LDA+SOC gives WCoPt [Imm2, #44] a density of states within about 0.2 eV of the Fermi level of 0.829 states/eV per atom. vdW-DF2 gives the Ba$_3$LaS$_4$ (110) surface [P2/c, #13] (11.1-Å-thick slab) a density of states within about 0.2 eV of the Fermi level of 0.327 states/eV per atom. r²SCAN gives the SrAu$_2$Cu (10$\bar{1}$0) surface [R$\bar{3}$m, #166] (6.4-Å-thick slab) (remark: doubtful) a density of states within about 0.2 eV of the Fermi level of 0.359 states/eV per atom. PBEsol gives La6IrSn2 [P-62m] a density of states within about 0.2 eV of the Fermi level of 1.264 states/eV per atom, a shear modulus (Hill average) of 19.06 GPa, a Young's modulus (Hill average) of 51.17 GPa, an elastic constant C11 of 78.04 GPa, an elastic constant C12 of 45.93 GPa and an elastic constant C13 of 42.99 GPa.